Calculated properties

gas-phase reaction Al(CH2CHCH2)I2 → AlHI2 + CH2CCH2 | r²SCAN-D4//PBE0-D3(BJ) (remark: the same calculation in ωB97M-V missed its lab check on main-group barriers; the saddle lies below the separated products) | activation enthalpy ΔH‡ at 298 K, one step: 170.2 kJ/mol
gaseous Mo(NH2)3, name: triamidomolybdenum | ωB97M-V//ωB97X-D3(BJ) (remark: spin-contaminated) | anion relaxation energy (E_relaxed − E_neutral geometry): -0.02 eV
non-crystalline Al2O3 with 7.2 surface OH groups per square nanometer, (dimethylamino)dimethyl(octyl)silane adsorbed, 2.22 nm² of surface per supercell | transition-state theory on HSE06-D3(BJ)//r²SCAN+rVV10 (remark: not checked against measurements; crowded by its periodic images; one patch of a glass that a learned potential made; the slab has a lower form) | activation energy for molecular desorption from the Arrhenius equation at 250 °C: 1.63 eV | log10(k_des/s⁻¹) for molecular desorption at 150 °C: 3.2 | log10(k_des/s⁻¹) for molecular desorption at 250 °C: 6.9 | log10(k_des/s⁻¹) for molecular desorption at 350 °C: 9.4 | log10(k_des/s⁻¹) for molecular desorption at 450 °C: 11.2
Si(100)-(2×1), with one H on each dimer atom, reaction Si-H* + SiH3Me → Si-SiH2Me* + H2 (SiH3Me = methylsilane), 1.18 nm² cell | rev-vdW-DF2//r²SCAN+rVV10 (remark: not checked against measurements) | ΔEr for forming the adsorbed products from the non-interacting reactants: -0.30 eV | ΔE, separated reactants → separated products: -0.25 eV | by-product desorption energy: 0.05 eV
a-InGaZnO4 (cooling rate 270 K/ps), O atom (bonded to 3 Ga and 1 Zn; 3.33 Å from the defect) at an O vacancy (charge 0; the missing O was bonded to 1 In and 3 Zn; nearest metals In at 1.4 Å, Zn at 1.7 Å, Zn at 2.1 Å, Zn at 2.4 Å and Ga at 3.7 Å) | DFT (r2SCAN) (remark: such values missed their lab check; a learned potential made the glass) | ¹⁷O quadrupole coupling C_Q (eQV_zz/h): -3.03 MHz | asymmetry ηQ of the quadrupole coupling tensor: 0.47
SiN(CH3)2 adsorbed on δ-Ni2Si(100) (b < a < c setting) with Ni termination | rev-vdW-DF2 | nearest surface Ni distance from adsorbate Si: 2.23 Å | shortest adsorbate-surface Si-Si bond length: 2.75 Å | d_C–N of the adsorbed species: 1.46 Å | d_N–Si of the adsorbed species: 1.72 Å
wurtzite AlN (space group P63mc), vacancy–S complex (V_{N}–S_{N}), q = 0 | DFT (r2SCAN) | q_Bader(Al) for one atom 1.4 Å from the defect center: 1.02 e | q_Bader(Al) for one atom 2.3 Å from the defect center: 1.75 e | q_Bader(Al) for one atom 2.4 Å from the defect center: 1.67 e | mean Bader charge on 2 N atoms at 2.7 Å from the defect centre: -2.40 e | q_Bader(Al) for one atom 2.7 Å from the defect center: 2.37 e | q_Bader(N) for one atom 2.8 Å from the defect center: -2.41 e
the midpoint of the slip by 1/6[11-2] on (111) in a random fcc Ag0.5Pd0.5 alloy, without segregation | DFT (r2SCAN) (remark: rough) | expansion perpendicular to the fault plane: 0.07 Å
isolated neutral B–Te atom pair, vs. Ecm, classical scattering on the repulsive part of V(r), lowest state found | scalar-relativistic LDA (remark: not checked against measurements) | σm at 100 eV: 2.75 Å² | σm at 300 eV: 1.52 Å² | σm at 1000 eV: 0.705 Å² | σm at 3000 eV: 0.297 Å²
aqueous cleavage of the Si-N bond of Si(OH)3-NHSiH3 (a cluster model of silicon nitride) by H2O2 (keeping its O-O bond), 3 additional explicit waters, etchant concentration 1 mol/L, associative mechanism, alternative to the lowest-energy path located | r²SCAN-D4/SMD//B3LYP-D4 (remark: this method missed its lab check; ωB97M-V's Si-N barriers are far below those from measured etch rates) | activation free energy at 25 °C (largest rise from the reactants or any earlier minimum): 80.9 kJ/mol
the gas-phase dissociative ionization e⁻ + Zr(NH2)2(NMe2) → Zr(NH2)(NMe2) + NH2⁺ + 2 e⁻ | ωB97M-V//ωB97X-D3(BJ) (remark: not checked against measurements; a ground state's spin is unsure; spin-contaminated) | reaction threshold energy from thermochemistry at 0 K: 15.59 eV
gas-phase dissociative electron attachment e⁻ + As(vinyl)2 → As(vinyl) + C2H3⁻ | r²SCAN-D4//ωB97X-D3(BJ) (remark: not checked against measurements) | reaction threshold energy from thermochemistry at 0 K: 2.51 eV
isolated neutral P–Te atom pair, vs. Ecm, classical scattering on the repulsive part of V(r), lowest state found | scalar-relativistic r²SCAN (remark: not checked against measurements) | σm at 100 eV: 4.34 Å² | σm at 300 eV: 2.54 Å² | σm at 1000 eV: 1.31 Å² | σm at 3000 eV: 0.622 Å²
gas-phase reaction Ru(thd)2(CO)2 → Ru(thd)(CO)2 + thd, thd: 2,2,6,6-tetramethyl-3,5-heptanedionato | r²SCAN-D4//PBE0-D3(BJ) (remark: not checked against measurements) | bond strength as the dissociation enthalpy at T = 298 K: 334.5 kJ/mol
amorphous Ga2O3 (a-Ga2O3), O atom (neighbours Ga at 1.80 Å (which has 4 O), Ga at 1.82 Å (4 O), Ga at 2.34 Å (4 O); 3.01 Å from the defect) at an O vacancy (charge 0; the missing O was bonded to 3 Ga; nearest metals Ga at 1.1 Å, Ga at 1.7 Å, Ga at 2.6 Å, Ga at 3.1 Å and Ga at 3.5 Å) | HSE06 on r²SCAN geometries (remark: such values missed their lab check; a learned potential made the glass) | ¹⁷O quadrupole coupling C_Q (eQV_zz/h): 5.75 MHz | asymmetry ηQ of the quadrupole coupling tensor: 0.75
atomic O on CO-precovered Ru(0001) (9.8 CO/nm²), slab area 1.02 × 10⁻¹⁴ cm² per cell | r²SCAN+rVV10//rev-vdW-DF2 (remark: the same calculation in rev-vdW-DF2 missed its lab check on clean surfaces) | E_f (vs. H2O(g), H2(g)): -0.15 eV | weakening of adsorption relative to the clean surface (positive if weaker): 0.57 eV